Calculated properties

* Al7BN8 (Cm, No. 8), La_B, chemically ordered alloy: r2SCAN d_min(La–N), q = +1 2.29 angstrom, off-center distance of the La dopant, charge state +1 0.09 angstrom, d_min(La–N), q = 0 2.30 angstrom, off-center distance of the La dopant, charge state 0 0.11 angstrom
* substrate-free ZrO2 film 6 cation layers thick, cut parallel to the (001) plane of the non-polar Pbcn crystal, planes indexed using lattice constants 5.0, 5.6, 5.2 Å, after adsorption of 1 H2O on each face of the 28 Å² cell: HSE06 on r²SCAN+rVV10 geometries (remark: not checked against measurements; the Pbcn crystal isn't quite a minimum; it may have no barrier to the lower form; sensitive to the arrangement of H; only metastable; the k-mesh can miss a band edge) Eea relative to the bulk conduction-band edge (mean of both sides) 1.29 eV
* reaction Ti(C6H6)2* → Ti(cyclo[CCHCHCHCHCH])(C6H6)* + H* on Al-terminated γ-TiAl(110): optB88-vdW//rev-vdW-DF2 (remark: this method puts whole depositions too far uphill) energy of reaction with all species adsorbed separately -1.12 eV
* near-interface Si dangling bond (back bonds: 2 N, 1 O) in Si2N2O on Si(001), 3.4 Å into the amorphous Si2N2O from interface 2, total charge +1, reaction: Si-H + H on an anion → bare Si + H2: HSE06 (remark: one path at one site in one model; the bonds that change differ from those named; the reactants have a lower arrangement; not checked against measurements) energy of the initial state with respect to a lone neutral dangling bond, a free H2 molecule and a hole at the Si VBM -0.74 eV
* hydroxylated α-Al2O3(0001) (15.3 bridging OH/nm²), Si atom (in C4H12NSi; bonded to 2 H and N, and to O of the surface) of the adsorbed product of the step O-H* + SiH2(NEt2)2 → O-SiH2(NEt2)* + HNEt2, at a coverage of 0.73/nm²: r²SCAN on r²SCAN+rVV10 geometries (remark: the product may have lower forms) ground-state Bader charge of Si 2.92 e, Si Bader charge (core-hole state, incl. hole charge) 2.56 e, adsorbate Bader electron gain in the core-hole state (overstates charge transfer) 0.28
* isolated neutral K–Ga diatomic system, lowest-lying state found, unrestricted orbitals: scalar-relativistic r²SCAN spin-squared expectation value ⟨S²⟩ at 1.8 Å 2.02, spin-squared expectation value ⟨S²⟩ at 2 Å 2.01, spin-squared expectation value ⟨S²⟩ at 2.2 Å 2.01, spin-squared expectation value ⟨S²⟩ at 2.4 Å 2.01, spin-squared expectation value ⟨S²⟩ at 2.6 Å 2.01, spin-squared expectation value ⟨S²⟩ at 2.8 Å 2.01
* interstitial Ba in fluorinated silica glass (SiOF) containing 7% F, energetically preferred site of each cell, arithmetic mean over cells: PBEsol on r²SCAN geometries (remark: not checked against measurements; the glass is a bond-switching model) trap level Et − Ev (+2/0) 3.73 eV
* diamond cubic silicon, Cu_Si, μ_tot(q = -1) = 0 μB, μ_tot(q = -2) = 1 μB: HSE06 (remark: the spin is unsure; such energies were too low in their lab check) vertical photoluminescence energy for electron capture at charge -1 0.08 eV, vertical photoionization energy for electron emission from charge state -2 0.29 eV, vertical PL energy, valence band hole captured by the defect at q = -2 0.85 eV, vertical photoionisation energy for hole release from charge state -1 1.06 eV
* electron-impact cracking of SFCl gas to SCl⁺ + F + 2e⁻: r²SCAN-D4//ωB97X-D3(BJ) (remark: not checked against measurements) thermochemical threshold at 0 K 12.95 eV
* ZrSi2-type LuGe2, r2SCAN-optimized geometry with lattice parameters c < a < b: r²SCAN + spin-orbit coupling Sharvin conductance per unit area through the (111) plane 0.629 ×10¹⁵ S/m²
* non-crystalline SiCN hydrogenated to 39 at.% H (cell formula Si36N22C28H54), reaction Si-H + H2 → Si-H + H2 of one molecule with one Si-H bond, reaction at the bond whose TS lies lowest of those examined: PBE0-D3(BJ) on r²SCAN+rVV10 geometries (remark: barely checked against measurements; the glass is a bond-switching model; probably about 0.2 eV too low, to judge by coupled cluster on molecules) reaction barrier measured from the molecule's most stable state beside the bond 1.55 eV
* a regular Ga-O bond near the interface of amorphous Al2O3 on amorphous In3GaZn2O8, 0.4 Å into the amorphous Al2O3 from interface 1, total charge 0, reaction: Ga-O + H2O → Ga-OH + H-O: r2SCAN (remark: one path at one site in one model; may include a change elsewhere in the stack; the products have a lower arrangement; not checked against measurements) energy of the transition state relative to the final state 0.04 eV, energy of reaction (final minus initial state) 0.89 eV